DFT results

At the r2SCAN level, O5Sc2Sr2 (space group Cmcm, #63) shows a magnetic moment of 0.0 μB per atom.
According to r2SCAN, Mn3Pd (space group R-3m, #166) has a G of 55 GPa and a Young's modulus of 141 GPa.
According to r²SCAN+U, Cd3CuO4 (space group C2/m, #12) has a mass per unit volume of 7.76 g/cm3 and an energy above the convex hull of competing phases of 61 meV atom⁻¹.
According to r²SCAN+U, CoNaO4Ta (space group C2/m, #12) has a ΔHf of -2.3 eV per atom.
At the r2SCAN level, MoN3Zr2 (space group Cmcm, #63) shows a G of 171 GPa and a Young's modulus of 429 GPa.
According to r2SCAN, H5Pd3Sc7 (space group P63mc, #186) has a mass per unit volume of 4.77 g/cm3, an E_coh per atom of 4.09 eV per atom and a DOS(EF) of 0.564 per eV per atom.
At the r2SCAN level, NaLi3Mo2Tc2O12 (space group Pn-3) shows a mass per unit volume of 5.03 g/cm3, an energy above the convex hull of competing phases of 72 meV atom⁻¹ and an E_coh per atom of 5.22 eV per atom.
At the HSE06 level, As8Ca8LiNa7 (space group F-43m, #216) shows a calculated E_gap of 2.4 eV.
According to r²SCAN+rVV10, Lu2O4Sn (space group P212121, #19) has a mass per unit volume of 8.86 g/cm3, an energy above the convex hull of competing phases of 119 meV atom⁻¹ and an E_coh per atom of 6.54 eV per atom.
At the HSE06 level, Na3BO3 (trisodium borate) (space group P21/c, #14) shows a calculated direct band gap of 4.92 eV.
At the HSE06 level, Ba2La4Al3Ti2WO18 (space group P-3) shows a ΔHf of -3.2 eV per atom.
At the r2SCAN level, V3FeCoPd2Zn (space group P4mm) shows a bulk modulus B0 of 160 GPa.